Simulation summary

crystal & system & functional & remark & result \\
\hline
C_O point defect close to the interface of amorphous HfO2 on amorphous InGa3Zn2O8 & 6.8 Å into the amorphous InGa3Zn2O8 from interface 2 & r2SCAN meta-GGA & one site in one model; one charge is only metastable; the glass itself may hold the carrier; the same calculation in HSE06 missed its lab check & thermodynamic charge-state transition energy (0/-1) measured from the valence band top of amorphous InGa3Zn2O8 1.98 eV \\
extra O atom at an interstitial site near the amorphous Al2O3/amorphous InGa3Zn2O8 interface & 6.9 Å into the amorphous InGa3Zn2O8 from interface 2, bonded to 2 O at charge +2, bonded to 1 Ga + 2 In at charge -2 & HISS & one site in one model; the same calculation in HSE06 missed its lab check & thermodynamic charge-state transition energy (+2/+1) measured from the valence band top of amorphous InGa3Zn2O8 1.62 eV; thermodynamic charge-state transition energy (+1/0) measured from the valence band top of amorphous InGa3Zn2O8 1.94 eV \\